Simulation summary

Formula  Case  Functional  Remark  Result
GdScO3 perovskite  (110) epilayer with 0% biaxial strain, sp. gr. P-1, pseudocubic a ≤ b  DFT-PBEsol  the same calculation in PBEsol on the r2SCAN+rVV10 structure missed its lab check  ion-clamped dielectric constant in the a direction 4.93; clamped-ion permittivity along the b axis 4.66; high-frequency dielectric constant along c 4.94
ferroelectric orthorhombic (Pca2_1) Hf0.5Zr0.5O2(001) sandwiched between RuAl(110) electrodes under short-circuit conditions  8 cation monolayers, ordered alloy, CsCl-type RuAl adapted to the film's in-plane lattice, sharp single-domain model, polarization taken relative to cubic fluorite, top interface with 1/2 additional H per outermost cation, polarization pointing from the bottom interface toward the top  PBEsol on r²SCAN+rVV10 geometries  not checked against measurements; includes any change in the interface's reconstruction  H uptake energy of the interface relative to the stoichiometric interface and H2 at 0 K, uncorrected -0.65 eV per H added
gaseous V(NHMe)4  name: tetrakis(methylamido)vanadium  ωB97M-V without VV10//ωB97X-D3(BJ)  not checked against measurements  isotropic static electronic polarizability 19.7 Å3
homogeneous gas reaction in which Ru(C6H6) oxidatively adds CH4 to afford RuH(C6H6)(CH3)  -  r²SCAN-D4//ωB97X-D3(BJ) (ωB97X-V for some structures)  the same calculation in ωB97M-V missed its lab check on activation energies; spin-contaminated; a lower saddle may exist; a far lower saddle may exist  298 K enthalpy of the transition structure for elementary step 1 of 2 on the singlet PES relative to infinitely separated reactants -0.9 kJ/mol
Hf0.5Zr0.5O2 (polar orthorhombic, No. 29) doped with La and Ta on 6.25% and 6.25% of the cation sites respectively  (001) epitaxial film, biaxial strain of +2%, alloy modelled by one Hf14Zr14La2Ta2O64 SQS, spatially uniform switching where the spacer layers turn polar and the polar layers turn into spacers  DFT-PBEsol  the same calculation in r2SCAN+rVV10 missed its lab check; real films switch at far lower fields  intrinsic Ec from the steepest slope of the path (forward) 20.3 MV/cm; intrinsic coercive field for backward switching, from the steepest slope of the energy path 24.7 MV/cm
Zn2SiO4 in the amorphous state  reaction Si-O + NH3 → Si-NH2 + H-O of one molecule with one Si-O bond, arithmetic mean across 3 typical bonds  rev-vdW-DF2 on r²SCAN+rVV10 geometries  barely checked against measurements; a learned potential made the glass; probably about 0.2 eV too low, to judge by coupled cluster on molecules; the search is unsure in glasses with a metal; at some sites the attacked bond doesn't fully break; includes the molecule's move from another atom, where it may react more easily; at some sites a higher saddle may lie on the way  E_act with respect to the molecule's most favorable state next to the bond 1.53 eV
amorphous oxide with a metal composition of In:Ga:Zn = 1:2:1  O atom (neighbours Ga at 1.82 Å (which has 4 O), Ga at 1.86 Å (4 O), Zn at 2.05 Å (4 O); 2.8 Å from the defect) at an O vacancy with one H 3.3 Å away (charge -1; as H on metal; the missing O was bonded to 2 Ga and 1 Zn; the metals nearest to the vacant site are In at 1.5 Å, Ga at 1.8 Å, Zn at 2.1 Å, In at 3.2 Å and Ga at 3.3 Å)  DFT-r2SCAN  not checked against measurements; a learned potential made the glass; metals trap two of the electrons, and in HSE06 such forms are almost never as stable as charge +1; without the cell's charged background, about 0.2 eV higher per unit of positive charge; with the core hole its sign may differ  O 1s BE shift (initial state only) vs. mean O BE of the defect-free film -0.33 eV; defect-induced initial-state shift in the O 1s binding energy of the same atom -0.92 eV
alpha-alumina  Ca–Ge defect pair (Ca_{Al}–Ge_{Al}), ground-state configuration in each charge state  DFT-HSE06  the supercell may bias an open shell's anisotropy; not checked against measurements  defect level E(+2/+1) − Ev, hydrostatic strain with ΔV/V₀ = -1.5% 0.338 eV; defect level E(+2/+1) − Ev, hydrostatic strain with ΔV/V₀ = +1.5% 0.402 eV; CTL (+2/+1) referenced to the valence band edge, -2% in-plane biaxial strain on (001) 0.333 eV; CTL (+2/+1) referenced to the valence band edge, +2% in-plane biaxial strain on (001) 0.218 eV; ε(+2/+1) − E_VBM for the lowest-energy orientation under [100] uniaxial stress at -1% strain 0.375 eV; ε(+2/+1) − E_VBM for the lowest-energy orientation under [100] uniaxial stress at +1% strain 0.330 eV